First-principles data

crystal	symmetry	case	method	average volume per atom [Å3/atom]
tetragonal BaFe2PbO6	P4/mmm	biaxial ε∥ = -2.4%, (001) plane	GGA-PBE	11.9